{"formula": "Ta₂KTe₄", "sg": "C2/m", "case": "(401̄) surface plane", "xc": "r2SCAN", "work function [eV]": 3.8}
{"formula": "Pa", "sg": "I4/mmm", "case": "(310) surface plane", "xc": "r2SCAN", "work function [eV]": 3.4}
{"formula": "Ir₂Sm₂Ge", "sg": "Immm", "case": "(103) surface plane", "xc": "r2SCAN", "work function [eV]": 3.3}
{"formula": "Ti₇Ga₂O₆", "sg": "C2/m", "case": "(401̄) surface plane", "xc": "r2SCAN", "work function [eV]": 4.2}
{"formula": "InPd₅Se₂", "sg": "I4/mmm", "case": "(001) surface plane", "xc": "r²SCAN+rVV10", "work function [eV]": 5.2}
{"formula": "Ni₃Si₂", "sg": "Cmcm", "case": "(100) surface plane, non-spin-polarized", "xc": "r2SCAN", "work function [eV]": 5.1}
{"formula": "Ni4SnGe3", "sg": "P21/m", "case": "(10-3) surface, no spin", "xc": "r2SCAN", "work function [eV]": 4.4}
{"formula": "Fe₂ThSiC", "sg": "Cmcm", "case": "(112) surface plane", "xc": "r2SCAN", "work function [eV]": 3.6}
{"formula": "MoWZr", "sg": "Imma", "case": "(103) surface plane", "xc": "r2SCAN", "work function [eV]": 3.9}
{"formula": "In₅Pd₂Sr", "sg": "Immm", "case": "(121) surface plane", "xc": "r2SCAN", "work function [eV]": 3.9}
{"formula": "IrNd₃", "sg": "Pnma", "case": "(011) surface plane", "xc": "r2SCAN", "work function [eV]": 2.7}
{"formula": "Sc₃Si", "sg": "P4₂/n", "case": "(120) surface plane", "xc": "r2SCAN", "work function [eV]": 3.4}
{"formula": "Ca3Zn2Ge3", "sg": "Cmcm", "case": "(041) surface", "xc": "r2SCAN", "work function [eV]": 3.2}
{"formula": "MnHfSi", "sg": "Pnma", "case": "(101) surface plane", "xc": "r2SCAN", "work function [eV]": 3.8}
{"formula": "Ga₃Pd₂La", "sg": "P6/mmm", "case": "(112̄1) surface plane", "xc": "r2SCAN", "work function [eV]": 3.8}
{"formula": "Sc2Ni3Ir", "sg": "R-3m", "case": "(01-15) surface, no spin", "xc": "r2SCAN", "work function [eV]": 4.1}